Computed values

compound; symmetry; theory; ΔE_valley (VBM, r2SCAN) [meV]
PbHg₂S₃; C2; r2SCAN with spin-orbit coupling; 9
MgZnSe2; I-42d; r2SCAN with spin-orbit coupling; 0.000
CuIn2S3I; Cm; r2SCAN with spin-orbit coupling; 0.000
Bi₂Cu₂HgS₅; R3m; r2SCAN with spin-orbit coupling; 0.000
Bi₂GeTe₄; R3m; r2SCAN with spin-orbit coupling; 0.000
LuSeI; Pmmn; r2SCAN with spin-orbit coupling; 0.000
K₂Na₃LiSb₂; R3m; r2SCAN with spin-orbit coupling; 0.000
LuAgPo2; P3m1; r2SCAN with spin-orbit coupling; 0.000
AgAlTe2; P-4m2; r2SCAN with spin-orbit coupling; 0.000
rhombohedral germanium telluride; -; r2SCAN with spin-orbit coupling; 147
LiMgSb; P6₃mc; r2SCAN with spin-orbit coupling; 0.000
Cs2Au2Hg; Cm; r2SCAN with spin-orbit coupling; 58
LiSrAs; Pnma; r2SCAN with spin-orbit coupling; 0.000
NaYOsH₆; F4̄3m; r2SCAN with spin-orbit coupling; 484
RbPd₂Se₃; P3̄m1; r2SCAN with spin-orbit coupling; 0.000
antiperovskite rubidium auride oxide; Pm3̄m; r2SCAN with spin-orbit coupling; 0.000
anti-Ruddlesden-Popper Ca₄Sb₂O; I4/mmm; r2SCAN with spin-orbit coupling; 0.000
rock-salt BaTe; Fm-3m; r2SCAN with spin-orbit coupling; 0.000
ZnPtTeO₆; P321; r2SCAN with spin-orbit coupling; 0.000
HgGeTe₅; I4̄; r2SCAN with spin-orbit coupling; 0.000
TlYSe₂; R3m; r2SCAN with spin-orbit coupling; 0.000
spinel ZnSc₂S₄; -; r2SCAN with spin-orbit coupling; 0.000
Cd₃PoSe₂; Imm2; r2SCAN with spin-orbit coupling; 0.000
vacancy-ordered double perovskite Rb₂HfBr₆; -; r2SCAN with spin-orbit coupling; 0.000
BaGaSnH; P3̄m1; r2SCAN with spin-orbit coupling; 0.000
LiCaBi; Pnma; r2SCAN with spin-orbit coupling; 0.000
GaHTe; Cmc2₁; r2SCAN with spin-orbit coupling; 0.000